Computed values

In2SeS in P-6m2
functional: PET-OMat-S+D3(BJ) (machine-learned potential)
formation energy: -0.54 eV/atom

Hg2Ga in P-62m, same cell size and shape as Ag2Ga
functional: r²SCAN+rVV10
electronic DOS in a window of about ±0.2 eV centered on the Fermi energy: 0.316 states/eV per atom

indium sulphide (In2S3) in R-3m, +2% axial strain in the [1-100] direction
functional: PET-OMat-S+D3(BJ) (machine-learned potential)
energy difference ΔE with respect to the unstrained lattice: 2.517 meV atom⁻¹
applied uniaxial stress (σ > 0 for tension): 1.812 GPa

SeMoO6 in P6/mmm, same cell size and shape as WMoO6
functional: GGA-PBEsol
average nearest-neighbor distance ⟨dNN⟩: 1.907 Å
average distance from the Se site to its 6 nearest neighbors: 1.928 Å

K2PbBr6 in P4/mnc
functional: PBE+D3(BJ)
remark: doubtful: it includes the strain energy of another functional's geometry
formation energy: -1.34 eV/atom

La3ScGe3 in P-6m2, pressure: 3 GPa
functional: GGA-PBE
atomic volume: 27.8 A^3/atom

HfPbSiGeO8 in Imm2
functional: HSE06@PBE
calculated bandgap: 2.41 eV

HfZrO4 in P-4m2, +1.6% biaxial strain in the (001) plane
functional: r2SCAN meta-GGA
energy difference ΔE with respect to the unstrained lattice: 10.05 meV atom⁻¹
mean in-plane normal stress in the tension-positive convention: 9.101 GPa

B2 nickel monoaluminide, +1.2% axial strain in the [001] direction
functional: GGA-PBE
electronic DOS in a window of about ±0.2 eV centered on the Fermi energy: 0.416 states/eV per atom
Fermi velocity averaged over the Fermi surface: 6.954 10⁵ m/s
energy difference ΔE with respect to the unstrained lattice: 0.722 meV atom⁻¹
applied uniaxial stress (σ > 0 for tension): 1.411 GPa

rhombohedral aluminium carbide, +1.6% equibiaxial strain in (0001), other strain components zero
functional: PW91
hole effective mass mh* harmonically averaged over directions: 0.694 m₀
energy difference ΔE with respect to the unstrained lattice: 7.723 meV atom⁻¹
mean in-plane normal stress in the tension-positive convention: 6.434 GPa

TaTiSi2 in Cmmm, -2% biaxial strain parallel to (001)
functional: PET-OMat-S (machine-learned potential)
energy difference ΔE with respect to the unstrained lattice: 7.539 meV atom⁻¹
mean in-plane normal stress in the tension-positive convention: -4.120 GPa

CuPt-ordered In2AsSb in R3m
functional: SevenNet-l3i5 (machine-learned potential)
total energy with respect to the P4mm structure: -163.7 meV atom⁻¹

Co4ZnGe3 in R3
functional: MACE-MPA-0 (machine-learned potential)
atomic volume: 12.4 A^3/atom

MnFe2Pt2Ni7 in Pmmm
functional: GGA-PBE
magnetic moment: 1.20 μB per atom

Ba2CuS3 in P-6
functional: PW91
magnetic moment: 0.15 μB per atom

FePt2Ni in P4/mmm, -2% uniaxial strain along [001]
functional: SevenNet-0 (machine-learned potential)
atomic volume: 13.5 A^3/atom